Computed values

Within r2SCAN, HfTaGa in Ima2 is found to have a 400–700 nm absorption cross section per volume of a sphere in water in the small-particle limit of 14 μm²/μm³ and a 700–1350 nm absorption cross section per volume of a sphere in water in the small-particle limit of 4.8 μm²/μm³.

tetragonal ZrPt2 in I4/mmm was studied in r2SCAN, where its 400–700 nm absorption cross section per volume of a sphere in water in the small-particle limit equals 9.4 μm²/μm³ and its 700–1350 nm absorption cross section per volume of a sphere in water in the small-particle limit equals 5.2 μm²/μm³.

Within r2SCAN, orthorhombic PrPd2Ge in Pnma is found to have a 400–700 nm absorption cross section per volume of a sphere in water in the small-particle limit of 16 μm²/μm³ and a 700–1350 nm absorption cross section per volume of a sphere in water in the small-particle limit of 4.5 μm²/μm³.

Zr3TiRh4 in P4/mmm was studied in r2SCAN, where its 400–700 nm absorption cross section per volume of a sphere in water in the small-particle limit equals 15 μm²/μm³ and its 700–1350 nm absorption cross section per volume of a sphere in water in the small-particle limit equals 5.6 μm²/μm³.

tetragonal Y2Rh4Zn2B in I4/mmm was studied in r2SCAN, where its 400–700 nm absorption cross section per volume of a sphere in water in the small-particle limit equals 16 μm²/μm³ and its 700–1350 nm absorption cross section per volume of a sphere in water in the small-particle limit equals 6.0 μm²/μm³.

cubic TaCoRhGa in F-43m was studied in r2SCAN, where its 400–700 nm absorption cross section per volume of a sphere in water in the small-particle limit equals 6.8 μm²/μm³ and its 700–1350 nm absorption cross section per volume of a sphere in water in the small-particle limit equals 2.2 μm²/μm³.

Within r2SCAN, hexagonal ScAu2Al in P6_3/mmc is found to have a 400–700 nm absorption cross section per volume of a sphere in water in the small-particle limit of 15 μm²/μm³ and a 700–1350 nm absorption cross section per volume of a sphere in water in the small-particle limit of 6.3 μm²/μm³.

Within r2SCAN, Sc5Ni3 in P63/mcm is found to have a 400–700 nm absorption cross section per volume of a sphere in water in the small-particle limit of 15 μm²/μm³ and a 700–1350 nm absorption cross section per volume of a sphere in water in the small-particle limit of 5.7 μm²/μm³.

Within r2SCAN, La2IrZn3 in Cm is found to have a 400–700 nm absorption cross section per volume of a sphere in water in the small-particle limit of 16 μm²/μm³ and a 700–1350 nm absorption cross section per volume of a sphere in water in the small-particle limit of 4.9 μm²/μm³.

orthorhombic Y2RhB10 in Pbam was studied in r2SCAN, where its 400–700 nm absorption cross section per volume of a sphere in water in the small-particle limit equals 13 μm²/μm³ and its 700–1350 nm absorption cross section per volume of a sphere in water in the small-particle limit equals 7.5 μm²/μm³.

Within r2SCAN, TiFe2Pt in P4/mmm is found to have a 400–700 nm absorption cross section per volume of a sphere in water in the small-particle limit of 9.9 μm²/μm³ and a 700–1350 nm absorption cross section per volume of a sphere in water in the small-particle limit of 3.2 μm²/μm³.

Within r2SCAN, Cu2Cd Laves phase in P6_3/mmc is found to have a 400–700 nm absorption cross section per volume of a sphere in water in the small-particle limit of 21 μm²/μm³ and a 700–1350 nm absorption cross section per volume of a sphere in water in the small-particle limit of 1.5 μm²/μm³.

Y2Au3Sn2 in R-3m was studied in r2SCAN, where its 400–700 nm absorption cross section per volume of a sphere in water in the small-particle limit equals 16 μm²/μm³ and its 700–1350 nm absorption cross section per volume of a sphere in water in the small-particle limit equals 4.7 μm²/μm³.

orthorhombic Ca2Ni2Ga in Immm was studied in r2SCAN, where its 400–700 nm absorption cross section per volume of a sphere in water in the small-particle limit equals 22 μm²/μm³ and its 700–1350 nm absorption cross section per volume of a sphere in water in the small-particle limit equals 6.5 μm²/μm³.

Within r2SCAN, orthorhombic RhPd2PtSn2 in Pmc2_1 is found to have a 400–700 nm absorption cross section per volume of a sphere in water in the small-particle limit of 18 μm²/μm³ and a 700–1350 nm absorption cross section per volume of a sphere in water in the small-particle limit of 4.2 μm²/μm³.

BaRhZn2 in R3m was studied in r2SCAN, where its 400–700 nm absorption cross section per volume of a sphere in water in the small-particle limit equals 22 μm²/μm³ and its 700–1350 nm absorption cross section per volume of a sphere in water in the small-particle limit equals 6.8 μm²/μm³.

monoclinic Re2SbO6 in C2/c was studied in r2SCAN, where its 400–700 nm absorption cross section per volume of a sphere in water in the small-particle limit equals 15 μm²/μm³ and its 700–1350 nm absorption cross section per volume of a sphere in water in the small-particle limit equals 13 μm²/μm³.

Within r2SCAN, tetragonal Ag2InAl in P4/mmm is found to have a 400–700 nm absorption cross section per volume of a sphere in water in the small-particle limit of 12 μm²/μm³ and a 700–1350 nm absorption cross section per volume of a sphere in water in the small-particle limit of 2.2 μm²/μm³.

Within r2SCAN, LaPtCuGa2 in P4/nmm is found to have a 400–700 nm absorption cross section per volume of a sphere in water in the small-particle limit of 21 μm²/μm³ and a 700–1350 nm absorption cross section per volume of a sphere in water in the small-particle limit of 5.6 μm²/μm³.

tetragonal Mg5In4Ga in P4/mmm was studied in r2SCAN, where its 400–700 nm absorption cross section per volume of a sphere in water in the small-particle limit equals 6.2 μm²/μm³ and its 700–1350 nm absorption cross section per volume of a sphere in water in the small-particle limit equals 2.8 μm²/μm³.

Within r2SCAN, monoclinic Mg3Cu4Al7 in C2/m is found to have a 400–700 nm absorption cross section per volume of a sphere in water in the small-particle limit of 8.0 μm²/μm³ and a 700–1350 nm absorption cross section per volume of a sphere in water in the small-particle limit of 2.8 μm²/μm³.

Within r2SCAN, tetragonal LaZr2Zn in P4mm is found to have a 400–700 nm absorption cross section per volume of a sphere in water in the small-particle limit of 16 μm²/μm³ and a 700–1350 nm absorption cross section per volume of a sphere in water in the small-particle limit of 3.8 μm²/μm³.

rhombohedral BaRh2Sb in R-3m was studied in r2SCAN+rVV10, where its 400–700 nm absorption cross section per volume of a sphere in water in the small-particle limit equals 18 μm²/μm³ and its 700–1350 nm absorption cross section per volume of a sphere in water in the small-particle limit equals 5.3 μm²/μm³.

Within r2SCAN, hexagonal Ni2NbSb in P6_3/mmc is found to have a 400–700 nm absorption cross section per volume of a sphere in water in the small-particle limit of 8.8 μm²/μm³ and a 700–1350 nm absorption cross section per volume of a sphere in water in the small-particle limit of 4.0 μm²/μm³.